First-principles data

crystal; symmetry; method; result
CrCuBaTe3; No. 11; MS1; largest atomic spin magnetic moment 3.166 Bohr magnetons
Ca4Mg; Cc; HISS; DOS within ~0.4 eV of EF 0.792 states/eV per atom